Q: What does PET-OMAD-S (machine-learned potential) give for SbInO3 (Pnma) (+2.4% shear strain between [010] and [001])?
A: The strain energy per atom is 1.636 meV per atom and the shearing stress is 1.645 GPa.

Task: estimate the SevenNet-l3i5 (machine-learned potential) result for LaPtSbO6 (P312) (-0.8% isotropic strain within the (10-10) plane).
Answer: strain energy per atom 0.937 meV per atom and average in-plane stress (tensile positive) -1.303 GPa

Q: What does MACE-MPA-0 (machine-learned potential) give for CaEu2Al6Ge6 (P-31m) (-1.5% isotropic strain within the (0001) plane)?
A: The strain energy per atom is 2.855 meV per atom and the average in-plane stress (tensile positive) is -1.400 GPa.

Q: What does r2SCAN give for Rb3TcO4 (I-42m) (+2% uniaxial strain along [100])?
A: The strain energy per atom is 1.242 meV per atom and the applied uniaxial stress (σ > 0 for tension) is 0.988 GPa.

Task: estimate the MACE-MPA-0 (machine-learned potential) result for Ba4SiGe3 (Cm) (uniaxial [010] strain of +1.6%).
Answer: strain energy per atom 1.114 meV per atom and applied uniaxial stress (σ > 0 for tension) 0.660 GPa

Q: What does PET-OMat-S (machine-learned potential) give for Mo3Co2NiSi3 (P3m1) (uniaxial [1-100] strain of -1%)?
A: The strain energy per atom is 0.369 meV per atom and the applied uniaxial stress (σ > 0 for tension) is -0.830 GPa.

Task: estimate the SevenNet-0 (machine-learned potential) result for TiAlO3 (Pnma) (uniaxial [010] strain of +3%).
Answer: strain energy per atom 3.242 meV per atom and applied uniaxial stress (σ > 0 for tension) 3.600 GPa

Q: What does LDA give for Sr3CaSe4 (Pm-3m) (shear strain of +3.38% between the [110] and [001] directions)?
A: The strain energy per atom is 2.376 meV per atom and the shearing stress is 0.804 GPa.

Q: What does r2SCAN give for MgHgZn2Te4 (Amm2) (+1% isotropic strain within the (010) plane)?
A: The strain energy per atom is 1.542 meV per atom and the average in-plane stress (tensile positive) is 0.804 GPa.

Q: What does GFN1-xTB (tight binding) give for In2GaAlN4 (Imm2) (+2% isotropic strain within the (001) plane)?
A: The strain energy per atom is 3.319 meV per atom and the average in-plane stress (tensile positive) is 1.723 GPa.

Q: What does PBEsol give for RuRhCo6 (Pmm2) (+1% isotropic strain within the (001) plane) (remark: doubtful)?
A: The strain energy per atom is 3.019 meV per atom.

Task: estimate the PBEsol result for Ruddlesden-Popper Sr2TiO4 (I4/mmm) (+4.5% shear strain between [110] and [001]).
Answer: strain energy per atom 5.976 meV per atom and shearing stress 3.181 GPa

Task: estimate the MACE-MPA-0+D3(BJ) (machine-learned potential) result for orthorhombic SiSe2 (-1.5% isotropic strain within the (001) plane).
Answer: strain energy per atom 1.391 meV per atom and average in-plane stress (tensile positive) -0.526 GPa

Q: What does PET-MAD-S 1.6 (machine-learned potential) give for Pt4Ag2InGa (P4/mmm) (+2% biaxial strain in (001), no Poisson relaxation)?
A: The strain energy per atom is 11.95 meV per atom and the average in-plane stress (tensile positive) is 5.620 GPa.

Task: estimate the vdW-DF-C09 result for ZrSe3 (P21/m) (+3% isotropic strain within the (001) plane).
Answer: strain energy per atom 14.70 meV per atom and average in-plane stress (tensile positive) 3.333 GPa

Task: estimate the PET-MAD-S 1.6 (machine-learned potential) result for W3MoSi8 (Cmmm) (+1.2% biaxial strain in the (010) plane).
Answer: strain energy per atom 5.468 meV per atom and average in-plane stress (tensile positive) 5.249 GPa

Q: What does vdW-DF2 give for Ruddlesden-Popper Ba2ZrO4 (shear strain of +4.5% between the [001] and [100] directions)?
A: The strain energy per atom is 5.190 meV per atom and the shearing stress is 2.049 GPa.

Q: What does PBEsol give for Hg5Se4Te (R3m) (+3% isotropic strain within the (0001) plane)?
A: The strain energy per atom is 13.25 meV per atom and the average in-plane stress (tensile positive) is 2.321 GPa.

Task: estimate the r2SCAN result for Ba3SrTa2O9 (P63/m) (+2.4% biaxial strain in the (0001) plane).
Answer: strain energy per atom 9.063 meV per atom and average in-plane stress (tensile positive) 3.729 GPa

Task: estimate the PET-OMat-S (machine-learned potential) result for MnPt3Ni4 (P4/mmm) (+1% biaxial strain in the (001) plane, other dimensions held) (remark: not the ground state).
Answer: strain energy per atom 3.488 meV per atom and average in-plane stress (tensile positive) 4.203 GPa

Q: What does r2SCAN give for Ba2HfOS3 (Immm) (+1% biaxial strain in (001), no Poisson relaxation)?
A: The strain energy per atom is 2.871 meV per atom and the average in-plane stress (tensile positive) is 2.027 GPa.

Q: What does BEEF-vdW give for In3GaAsSb3 (R3m) (-0.8% isotropic strain within the (10-10) plane)?
A: The strain energy per atom is 1.012 meV per atom and the average in-plane stress (tensile positive) is -0.586 GPa.

Q: What does SevenNet-0 (machine-learned potential) give for wurtzite CdS (P63mc) (shear strain of +3% between the [0001] and [11-20] directions)?
A: The strain energy per atom is 0.865 meV per atom and the shearing stress is 0.363 GPa.

Q: What does r2SCAN give for Bi2O3 (P31c) (-1.2% isotropic strain within the (0001) plane)?
A: The strain energy per atom is 2.293 meV per atom and the average in-plane stress (tensile positive) is -1.582 GPa.